TiNb2Mo3 (Amm2), (010) surface, 4.6 Å film | HISS+SOC | calculated bandgap energy 0.0 eV
HfY2N3 (P-3m1), (11-20)-oriented surface, 10.0 Å slab | BEEF-vdW | mean density of states in a window of roughly ±0.2 eV centred on EF 0.392 states/eV per atom